Task: estimate the PBEsol result for monoclinic LiAgAl₂TeSe₃ (No. 8) (remark: doubtful).
Answer: hole effective mass (harmonic mean over directions) 0.656 m₀

Task: estimate the HSE06 result for orthorhombic Hf₃CP₂ (No. 71).
Answer: frequency of the lowest Γ-point optical mode (negative values denote imaginary frequencies) 88.18 cm⁻¹